DFT results

## adsorbate-free Ru(0001) against model SiOCH (methylated a-SiO2, 2.8 Si-bound CH3 and 1.4 OH per square nanometre), initial uptake of bis(2,4-dimethylpentadienyl)ruthenium after the inhibitor (dimethylamino)trimethylsilane (100 Pa; a full layer wherever it stays), partial pressure of the precursor: 10 Pa
transition-state theory on r²SCAN+rVV10 (no better than guessing on published processes) results
remark: this method missed its lab check on sticking probabilities; first steps on ideal surfaces, not a film's selectivity; one patch of a glass that a learned potential made; the slab may have a lower form; this approach missed its lab check on selectivity; uptake on Ru(0001) may be too high
log10 of the uptake rate on Ru(0001) over that on SiOCH (150 °C): 6.8
log10 of the uptake rate on Ru(0001) over that on SiOCH (250 °C): 5.2
log10 of the uptake rate on Ru(0001) over that on SiOCH (350 °C): 4.1